Computed values

We ran GGA-PBEsol on Al₃As₂InSb₂ (Amm2) (constrained to the GaAl₃Sb₂As₂ lattice) and found that its average nearest-neighbor distance is 2.516 Å and its average distance from the In site to its 4 nearest neighbors is 2.652 Å.

We ran GGA-PBEsol on ordered Cd₀.₂₅Zn₀.₇₅S (Pm) and found that its average distance from the S site to its 4 nearest neighbors is 2.373 Å.

When HfO₄Sn (P2₁2₁2) is calculated with LAK (remark: doubtful), the direction-averaged hole mass mh (harmonic mean) is 2.428 m₀.

We ran LDA on H₂Pb (P4₂/mnm) (at 16 GPa) and found that its calculated VBM–CBM gap is 0.00 eV.

When SbScSe₂Te (R3m) is calculated with optB88-vdW, the heat of formation is -0.93 eV per atom.

We ran SCAN on C₃Ge₂Si₅ (I4̄m2) (biaxial ε∥ = -1.6%, (001) plane) and found that its density of states within about 0.2 eV of the Fermi energy is 0.217 states/eV per atom.

We ran GGA-PBEsol on purple plague (Al₂Au) (Fm3̄m) (uniaxial strain ε = -0.8% along [001]) (remark: without LO-TO splitting) and found that its highest-frequency Γ mode without LO–TO splitting is 275 cm^-1.

We ran SevenNet-l3i5 (machine-learned potential) on tetragonal SrSnO3 (I4/mcm) (-1.5% biaxial strain in the (100) plane) and found that its E(ε) − E(0) is 5.434 meV atom⁻¹ and its average of the two in-plane principal stresses (tension taken as positive) is -4.320 GPa.

We ran SevenNet-0 (machine-learned potential) on CoGa₂Zr₆ (P6̄2m) and found that its cell volume per atom is 20.1 Å3/atom.

We ran GGA-PBE on ordered AlSb₀.₂₅As₀.₇₅ (P4̄3m) (uniaxial strain ε = +1.5% along [001]) and found that its direction-averaged hole mass mh (harmonic mean) is 0.186 m₀, its E(ε) − E(0) is 1.186 meV atom⁻¹ and its uniaxial stress (tension positive) is 1.041 GPa.

When AlN₅Sc₃Y (Cm) (biaxial ε∥ = +1%, (010) plane) is calculated with GGA-PBEsol (remark: doubtful), the longest N bond length in the first coordination shell is 2.486 Å.

When HfO2 (P42/nmc) is calculated with GGA-PBE, the calculated VBM–CBM gap is 4.75 eV. As measured, HfO2 (phase not stated) has a band gap of 5.8 eV (approximate).

We ran GGA-PBEsol on AuCuO₂Rb₆ (P6̄m2) and found that its density is 4.010 g/cm^3, its average nearest-neighbor distance is 2.870 Å, its a is 7.487 Å, its cell parameter along the c axis is 6.869 Å and its average distance from the Rb site to its 2 nearest neighbors is 2.651 Å.

We ran GGA-PBEsol on C₂HfN₃Nb₄ (R3m) and found that its a is 3.136 Å, its cell parameter along the c axis is 38.43 Å, its density is 9.376 g/cm^3 and its average nearest-neighbor distance is 2.199 Å.

When Co₂PdSi₆ (P3̄m1) is calculated with PET-OMat-S (machine-learned potential) (remark: without LO-TO splitting), the highest-frequency Γ mode without LO–TO splitting is 367 cm^-1.

We ran MACE-MPA-0 (machine-learned potential) on ordered Ga₀.₂₅Al₀.₇₅N (P3m1) (biaxial ε∥ = +1.5%, (0001) plane) and found that its E(ε) − E(0) is 6.291 meV atom⁻¹ and its average of the two in-plane principal stresses (tension taken as positive) is 6.009 GPa.